Calculated properties

At the B3LYP-D4/C-PCM with no outer waters level, [WO<sub>2</sub>(C<sub>6</sub>H<sub>4</sub>O<sub>2</sub>)(OH)(H<sub>2</sub>O)]− in water (distorted octahedral, singlet, ligand bound by 2 phenolic O; ligand, in any protonation state: catecholate) shows a highest harmonic vibrational frequency of 3835 cm^-1. According to B3LYP-D4/C-PCM with no outer waters, [Bi(NH<sub>3</sub>)<sub>2</sub>(OH)(H<sub>2</sub>O)<sub>3</sub>]²⁺(aq) (roughly octahedral, singlet) has a highest harmonic vibrational frequency of 3837 cm^-1. According to B3LYP-D4/C-PCM with no outer waters, [MnCl<sub>4</sub>(H<sub>2</sub>O)<sub>2</sub>]− in water (quintet complex with an octahedral structure) has a highest harmonic vibrational frequency of 3830 cm^-1. At the B3LYP-D4/C-PCM with no outer waters level, aqueous [Ce(C3H3O4)(H2O)7]²⁺ (capped square antiprismatic, doublet, ligand bound by 2 carboxyl O, protonated at carboxyl O; ligand, in any protonation state: malonate) shows a highest harmonic vibrational frequency of 3841 cm^-1. According to B3LYP-D4/C-PCM with no outer waters, aqueous [Ir(NH3)6]³⁺ (octahedral, singlet) has a highest harmonic vibrational frequency of 3526 cm^-1. According to B3LYP-D4/C-PCM with no outer waters, [HfCl(OH)<sub>3</sub>(H<sub>2</sub>O)<sub>2</sub>] dissolved in water (six-coordinate, distorted octahedral, singlet spin state) has a highest harmonic vibrational frequency of 3845 cm^-1. According to B3LYP-D4/C-PCM with no outer waters, [CuF<sub>3</sub>]²⁻(aq) (distorted T-shaped, singlet) has a highest harmonic vibrational frequency of 467 cm^-1. According to B3LYP-D4/C-PCM with no outer waters, [Ru(OH)(H<sub>2</sub>O)<sub>5</sub>]²⁺(aq) (six-coordinate octahedral, total spin 1/2) has a highest harmonic vibrational frequency of 3802 cm^-1.